Simulation summary

| Compound | Case | Method | Remark | Initial-state chemical shift of the O 1s binding energy from its mean in the defect-free film [eV] | Initial-state O 1s core-level binding energy shift relative to the same atom in the defect-free structure [eV] |
|---|---|---|---|---|---|
| a-InGaZnO$_{4}$ (low density, 5.24 g/cc) | O atom (bonded to 1 Ga and 2 Zn; 3.65 Å from the defect) at interstitial H (charge -1; as a hydroxyl; nearest metals Ga at 2.4 Å, Zn at 2.5 Å, Zn at 2.5 Å, In at 2.6 Å and In at 3.1 Å) | r²SCAN | not checked against measurements; a learned potential made the glass; metals trap two of the electrons, and in HSE06 such forms are almost never as stable as charge +1; includes a lasting rearrangement of the glass; without the cell's charged background, about 0.2 eV higher per unit of positive charge; with the core hole its sign may differ | -0.44 | -0.42 |